Simulation summary

Within PET-OMat-S (machine-learned potential), Sr2CoB2O6 (space group C2/m) (+3% biaxial strain in the (001) plane) is found to have a volume of 12.2 Å³/atom.
Within SevenNet-l3i5 (machine-learned potential), RbGeO (space group I4/mmm) is found to have a volume of 33.9 Å³/atom.
SrPtSn2 (space group Cmcm) was studied in r2SCAN, where its formation enthalpy equals -0.81 eV atom⁻¹.
RbLi2CrO4 (space group I-42m) (spins alternating (101) planes) was studied in HSE06, where its calculated band gap equals 2.70 eV.